Crystal, System, Method, Remark, Result
cleavage of the Si–Ge bond by HF in water for the SiH2(OH)-GeH3 cluster model of SiGe, "3 additional explicit water molecules, 1 M etchant, associative mechanism", LC-ωPBE-D3(BJ)/SMD//B3LYP-D4, this method missed its lab check; ωB97M-V's barriers for Ge and SiGe are far above those from measured etch rates, "Δ‡G at 25 °C (greatest increase from the reactants or any preceding local minimum) 81.9 kJ/mol; log10 k (Eyring, per bond, k in s⁻¹, 25 °C, 1 M etchant) -1.6"
aqueous cleavage of the Si-O bond of Si(OH)F2-OSiH3 (a cluster model of SiO2) by water (helped by NH4⁺), "3 additional explicit water molecules, 1 M etchant, associative mechanism", PBE0-D3(BJ)/SMD//B3LYP-D4, this method missed its lab check, "Δ‡G at 25 °C (greatest increase from the reactants or any preceding local minimum) 50.7 kJ/mol; log10 k (Eyring, per bond, k in s⁻¹, 25 °C, 1 M etchant) 3.9"
the aqueous cleavage of the Si-O bond of Si(OSi(OH)3)2(OH)-OSi(OH)3 (a cluster model of SiO2) by HF with H3O⁺, "3 further explicit waters, etchant at 1 mol/L, its parts already together, associative path", r2SCAN-D4/SMD//B3LYP-D4, this method missed its lab check, "Δ‡G at 25 °C (greatest increase from the reactants or any preceding local minimum) 59.8 kJ/mol; log10 k (Eyring, per bond, k in s⁻¹, 25 °C, 1 M preassociated etchant) 2.3"
cleavage of the Ge–Si bond by HF in water for the Ge(SiH3)2(OH)-SiH3 cluster model of SiGe, "microsolvated by 3 additional H2O, c(etchant) = 1 mol/L, direct path without an adduct", r2SCAN-D4/SMD//B3LYP-D4, this method missed its lab check; ωB97M-V's barriers for Ge and SiGe are far above those from measured etch rates, "Δ‡G at 25 °C (greatest increase from the reactants or any preceding local minimum) 150.0 kJ/mol; log10 k (Eyring, per bond, k in s⁻¹, 25 °C, 1 M etchant) -13.5"
Si–N bond cleavage in the silicon nitride cluster model Si(OH)3-NHSiH3 by F⁻ with NH4⁺ in aqueous solution, "3 additional explicit water molecules, 1 M preassociated etchant, associative pathway", LC-ωPBE-D3(BJ)/SMD//B3LYP-D4, this method missed its lab check; ωB97M-V's Si-N barriers are far below those from measured etch rates, "Δ‡G at 25 °C (greatest increase from the reactants or any preceding local minimum) 43.4 kJ/mol; log10 k (Eyring, per bond, k in s⁻¹, 25 °C, 1 M preassociated etchant) 5.2"
F⁻ attack on a Ge(OH)3-OGeH3 cluster representing GeO2 with Ge–O bond rupture in aqueous medium, "3 additional explicit water molecules, 1 M etchant, associative pathway, not the lowest path found", LC-ωPBE-D3(BJ)/SMD//B3LYP-D4, this method missed its lab check, Δ‡G at 25 °C (greatest increase from the reactants or any preceding local minimum) 81.5 kJ/mol
the aqueous cleavage of the Al-N bond of [Al(OH)3-NH2]⁻ (a cluster model of AlN in an alkali) by H2O2 (keeping its O-O bond), "3 further explicit waters, etchant at 1 mol/L, a path on which the metal first binds the new group", r2SCAN-D4/SMD//B3LYP-D4, "this method missed its lab check; the metal has fewer neighbors than in many solids, so may react far more easily than its film; the metal may hold too few waters; ωB97M-V's barriers on metals are below measured ones", "Δ‡G at 25 °C (greatest increase from the reactants or any preceding local minimum) 40.1 kJ/mol; log10 k (Eyring, per bond, k in s⁻¹, 25 °C, 1 M etchant) 5.8"
the aqueous cleavage of the Ge-O bond of Ge(OH)3-OGe(OH)3 (a cluster model of GeO2) by HF, "3 further explicit waters, etchant at 1 mol/L, associative path", ωB97M-V/SMD//B3LYP-D4, this method missed its lab check, "Δ‡G at 25 °C (greatest increase from the reactants or any preceding local minimum) 32.7 kJ/mol; log10 k (Eyring, per bond, k in s⁻¹, 25 °C, 1 M etchant) 7.1; log10 of the bimolecular Eyring rate constant per bond (L mol⁻¹ s⁻¹, 25 °C, dilute limit) 7.1"
aqueous-phase Si–N bond breaking by HF in silicon nitride modeled by the Si(NHSiH3)F2-NHSiH3 cluster, "3 additional explicit water molecules, 1 M etchant, associative mechanism", ωB97M-V/SMD//B3LYP-D4, this method missed its lab check; ωB97M-V's Si-N barriers are far below those from measured etch rates, "Δ‡G at 25 °C (greatest increase from the reactants or any preceding local minimum) 40.1 kJ/mol; log10 k (Eyring, per bond, k in s⁻¹, 25 °C, 1 M etchant) 5.8; log10 of the bimolecular Eyring rate constant per bond (L mol⁻¹ s⁻¹, 25 °C, dilute limit) 5.8"
reaction in water in which HO2⁻ retains its O–O bond while cleaving the Si–O bond of a Si(OSiH3)3-OH cluster used to model SiO2, "3 additional explicit water molecules, 1 M etchant, associative mechanism", ωB97M-V/SMD//B3LYP-D4, this method missed its lab check, "Δ‡G at 25 °C (greatest increase from the reactants or any preceding local minimum) 74.6 kJ/mol; log10 k (Eyring, per bond, k in s⁻¹, 25 °C, 1 M etchant) -0.3; log10 of the bimolecular Eyring rate constant per bond (L mol⁻¹ s⁻¹, 25 °C, dilute limit) 2.8"
the aqueous cleavage of the Si-O bond of Si(OH)2F-OSiH3 (a cluster model of SiO2) by water (helped by ethylenediamine), "3 further explicit waters, etchant at 1 mol/L, associative path", ωB97M-V/C-PCM//B3LYP-D4, this method missed its lab check, "Δ‡G at 25 °C (greatest increase from the reactants or any preceding local minimum) 39.4 kJ/mol; log10 k (Eyring, per bond, k in s⁻¹, 25 °C, 1 M etchant) 5.9"
aqueous cleavage of the Ge-H bond of GeH(GeH3)2-H (a cluster model of germanium) by water (helped by HF), "microsolvated by 3 additional H2O, c(etchant) = 1 mol/L, direct path without an adduct", PBE0-D3(BJ)/SMD//B3LYP-D4, this method missed its lab check; ωB97M-V's barriers for Ge and SiGe are far above those from measured etch rates, "Δ‡G at 25 °C (greatest increase from the reactants or any preceding local minimum) 151.9 kJ/mol; log10 k (Eyring, per bond, k in s⁻¹, 25 °C, 1 M etchant) -13.8"